Simulation summary

ZrTiPt₂Si₂ (R3m, No. 160), neutral V_Pt (next to 4 Si, 3 Ti and 1 Zr), 24-atom supercell, referenced to the pure elements by HSE06 (remark: doubtful: it includes the strain energy of another functional's geometry) → E_form 4.22 eV
Zr₂Cu₂GeSiSb₂ (P4̄m2, No. 115), neutral Zr_Ge, 32-atom supercell, referenced to the pure elements by BEEF-vdW (remark: doubtful: it includes the strain energy of another functional's geometry) → E_form 1.94 eV
CdZn5S5Se (Cm), neutral S vacancy (site 2 of 5), 36-atom cell, from the pure elements by HSE06 (remark: doubtful: it includes the strain energy of another functional's geometry) → E_form 3.69 eV
Ga₃Al₃P₄As₂ (Cm, No. 8), neutral P_Al (next to 1 As and 3 P), 36-atom supercell, referenced to the pure elements by HSE06 (remark: doubtful: it includes the strain energy of another functional's geometry) → E_form 3.46 eV
USb2 (P4/nmm), neutral U interstitial, 24-atom cell, U-rich by PET-OMat-S (machine-learned potential) → E_form 1.60 eV
Rb₄CaBr₆ (R3̄c, No. 167), neutral V_Ca, 44-atom supercell, referenced to the pure elements by r2SCAN → E_form 9.24 eV
HfMnPd₁₄ (P4/mmm, No. 123), neutral Mn_Pd (site 2 of 5), 32-atom supercell, referenced to the pure elements by PBEsol → E_form -0.51 eV
CsLaTe₂ (P6₃/mmc, No. 194), neutral V_Te, 32-atom supercell, referenced to the pure elements by PBEsol → E_form 3.83 eV
ZrMoN₂ (R3̄, No. 148), neutral V_Mo (site 2 of 2), 48-atom supercell, referenced to the pure elements by MACE-MPA-0 (machine-learned potential) → E_form 0.01 eV
CsNiBr3 (P63/mmc), neutral Ni vacancy, 30-atom cell, from the pure elements by LDA (remark: doubtful: it includes the strain energy of another functional's geometry) → E_form 1.09 eV
SrCaZn₂As₃ (P1̄, No. 2), neutral Ca_Sr, 28-atom supercell, referenced to the pure elements by r²SCAN+SOC (remark: doubtful: it includes the strain energy of another functional's geometry) → E_form 0.21 eV
K₂H₂MnOF₅ (P2₁/m, No. 11), neutral V_F (next to 1 H and 1 Mn), 44-atom supercell, referenced to the pure elements by HSE06 (remark: not the ground state; doubtful: it includes the strain energy of another functional's geometry) → E_form 4.01 eV
Ti6PtGe2 (P-62m), neutral Pt-on-Ti antisite (13-fold site), 27-atom cell, from the pure elements by r2SCAN → E_form 0.34 eV
Al6N2P3As (Cm), neutral P-on-N antisite (site 2 of 2), 36-atom cell, from the pure elements by LDA (remark: doubtful: it includes the strain energy of another functional's geometry) → E_form 1.85 eV
MgCd₅S₂Te₄ (P1, No. 1), neutral Mg_Cd (site 3 of 5), 24-atom supercell, referenced to the pure elements by optB86b-vdW (remark: doubtful: it includes the strain energy of another functional's geometry) → E_form -1.19 eV
SrP₄ (P2₁/c, No. 14), neutral Pᵢ, 30-atom simulation cell, P-rich chemical potentials by PET-OMat-S+D3(BJ) (machine-learned potential) → E_form 0.74 eV